DFT results

gas-phase reaction [ZnCl(SH)]2 → 2 ZnCl(SH) by a collision-limit estimate on PBE0-D3(BJ) (remark: not checked against measurements) => log10 of an upper bound on the high-pressure rate constant in s⁻¹ at 200 °C 7.2, log10 of an upper bound on the high-pressure rate constant in s⁻¹ at 300 °C 9.1, log10 of an upper bound on the high-pressure rate constant in s⁻¹ at 400 °C 10.5
gas-phase reaction SnMe3(OCH2CF3) → SnMe3 + OCH2CF3 by ωB97M-V//PBE0-D3(BJ) in PySCF (remark: not checked against measurements) => DH_298 (bond dissociation enthalpy) 363.4 kJ mol⁻¹
the gas-phase dissociative ionization e⁻ + tBuOH → (CH3)2COH⁺ + CH3 + 2 e⁻, parent molecule: tert-butanol by B2GP-PLYP-D3(BJ)//ωB97X-D3(BJ) (remark: this method's mean absolute error is over its lab check's limit) => thermochemical onset at 0 K 9.62 eV
diffusion of the Al vacancy along the coincidence interface of Al-terminated θ-CuAl2(001) with Ti(0001), 3:15 interface supercell, azimuthal rotation 15°, misfit strain of 0.1% and -3.6% taken up by Ti by DFT (PBEsol) (remark: the same calculation in r2SCAN missed its lab check; an idealized interface; metastable, as the host can rebuild around the defect; not relaxed in its magnetic state; the interface was relaxed in a higher electronic state) => segregation energy referenced to the identical defect in bulk CuAl2 (negative values favor segregation) -0.49 eV
single gas-phase pair of neutral N and Ca atoms, lowest-lying state found, unrestricted orbitals by scalar-relativistic r²SCAN (remark: the basis may hold a barely bound electron too tightly) => expectation value of S² at a separation of 0.5 Å 0.75
reaction Co(tmeda)Cl2(g) + 2 SiH3N(CH3)2(g) → CoSi2(s) + tmeda(g) + 2 HN(CH3)2(g) + H2(g) + 2 HCl(g), tmeda: tetramethylethylenediamine by RPBE//rev-vdW-DF2 (remark: this method missed its lab check, putting depositions too far uphill) => reaction energy (electronic) -0.64 eV, ΔG at 200 °C with each gas at 1 bar -2.34 eV, ΔG at 300 °C with each gas at 1 bar -2.69 eV, ΔG at 400 °C with each gas at 1 bar -3.03 eV
alpha-aluminium oxide, C-for-O substitution (C_O), 1E20 defects/cm3 of charge +4, C shifted off its lattice site (interstitial-like, adjacent vacancy), no phonon scattering by carriers, direction-averaged by r²SCAN + T-matrix and Boltzmann transport (remark: this method missed its lab check on dopants that give free carriers) => κ_lat at 300 K with the defects modeled as pure mass disorder 39.4 W/(m K)
diamond cubic elemental silicon, substitutional Cl (Cl_Si), charge +2, spin 1/2, about C2v symmetry, nucleus: Si with 4 Si at 2.35 to 2.36 Å, 5.68 Å from the atom with the most spin, mean of 4 alike by PBEsol on HSE06 geometries (remark: another electronic state than HSE06's; the isotropic part lacks core polarization) => isotropic hyperfine interaction with the ²⁹Si nucleus -2.18 MHz, ²⁹Si anisotropic hyperfine parameter b (with A∥ = a + 2b) -0.86 MHz
polar orthorhombic (Pca21) ZrO2 with 12.5% Ce on the cation sites, the dopants clustered on neighbouring sites, zero stress, Zr28Ce4O64 supercell, lowest-energy unconstrained polarization switching path found for 32 formula units by DFT (PBEsol) (remark: not checked against measurements) => switching barrier E_b 18.4 meV per formula unit
HF-dosed SiO2 (0001) surface (α-quartz, initially 9.7 geminal Si-OH per nm²) after adsorption of 2.8 HF per nm², 1.44 nm² surface cell by r²SCAN+rVV10 => mean atoms-in-molecules (AIM) charge by Bader partitioning for added F with Si coordination number 1 -0.87 e, mean F-Si bond length for added fluorine bonded to 1 Si 1.580 Å
the gas-phase dissociative electron attachment e⁻ + c-C5F10 → C5F9⁻ (SMILES F[C]1C(F)(F)C(F)(F)C(F)(F)C1(F)F) + F, parent molecule: decafluorocyclopentane by B2GP-PLYP-D3(BJ)//ωB97X-D3(BJ) (remark: not checked against measurements) => thermochemical onset at 0 K 1.54 eV
fluorinated (-111)-oriented slab of monoclinic ZrO2 with 18.0 × 10¹⁴ fluorine atoms per cm², reaction Zr* + 4 F* + 2 Hacac(g) → Zr vacancy + ZrF2(acac)2(g) + 2 HF(g) at a top Zr atom (originally bonded to already come out onto the surface, 6.4 Å from its site, and has 6 F), rebuilt surface structure, A_cell = 1.33 nm² by ωB97M-V//r²SCAN+rVV10 (remark: r2SCAN+rVV10 missed its lab check on which materials etch; the surface has many rebuilt forms, and lower ones may exist; the surface is metastable, as it has a lower form) => overall reaction energy, normalised to the number of atoms removed 1.93 eV
bare (0001) face of ruthenium, reaction Ru(EtCp)(dmpd) → C14H19Ru* + H* (by C-H scission; Ru(EtCp)(dmpd) = (2,4-dimethylpentadienyl)(ethylcyclopentadienyl)ruthenium) at a full inhibitor layer of butylphosphonic acid (bound by BuPO3H2 → PC4H10O3* + ½ H2; 5.7 per nm²), less one molecule per cell,, 1.57 nm² slab cell, gas phase at 10 Pa by transition-state theory on rev-vdW-DF2//r²SCAN+rVV10 (remark: not checked against measurements; a higher saddle may lie on the way; a product has no bond to the surface, and might desorb; an unconfirmed saddle; the reference layer relaxed to a lower form; with estimated vibrations) => log10 of the net turnover frequency in s⁻¹ at 150 °C, neglecting competing reactions -33.1, log10 of the net turnover frequency in s⁻¹ at 250 °C, neglecting competing reactions -27.0, log10 of the net turnover frequency in s⁻¹ at 350 °C, neglecting competing reactions -22.8
Sn(NMe2)4 adsorbed on bare Si0.5Ge0.5(100), with buckled dimers (p(2×2)), coverage 0.82 per nm², intact by ωB97M-V//r²SCAN+rVV10 (remark: the same calculation in r2SCAN+rVV10 missed its lab check; one random arrangement of the alloy; at best metastable, as a reacted form is lower in r2SCAN+rVV10) => energy of adsorption, negative when adsorption is favorable -1.95 eV
formation of cyclo[CCCHCHCH]* and H* from cyclo[CCHCHCHCH]* on the Si termination of PtSi(011) (lattice constants b < a < c) by optB88-vdW//rev-vdW-DF2 (remark: not checked against measurements) => surface reaction energy ΔE, each adsorbate in its own cell 0.07 eV
gaseous Sc(vinyl)Cl2, name: dichloro(vinyl)scandium by CCSD(T)//ωB97X-D3(BJ) (remark: not checked against measurements) => ionisation energy (vertical) 10.27 eV, adiabatic ionization potential with rearrangement of the cation 9.18 eV, vertical electron affinity 0.79 eV, EA_ad (rearranged anion structure) 1.13 eV, anion vertical detachment energy (after anion rearrangement) 1.57 eV